Calculated properties

Q: What does r2SCAN+rVV10 with PBEsol's Born charges and ε∞ give for a (001) superlattice of anatase TiO2 and SnO2 (2 and 1 cation planes in turn, stress-free, space group I41/amd, the ideal anatase cell's axes a ≤ b, single domain at 0 K and fixed strain) (remark: this method missed its lab check)?
A: The permittivity between fields of ±1 MV/cm (normal to the layers) is 16.4, the polarization induced by 1 MV/cm (normal to the layers) is 1.36 μC/cm² and the energy density stored at 1 MV/cm (normal to the layers) is 0.68 J/cm³.

Task: estimate the LDA result for perovskite SrHfO3:In,Nb (1 In_Hf + 1 Nb_Hf per 8 f.u.) (lowest arrangement found, stress-free, space group P-1, pseudocubic axes a ≤ b ≤ c, single domain at 0 K and fixed strain) (remark: not checked against measurements).
Answer: permittivity between fields of ±1 MV/cm (along a) 34.3, polarization induced by 1 MV/cm (along a) 2.95 μC/cm² and energy density stored at 1 MV/cm (along a) 1.46 J/cm³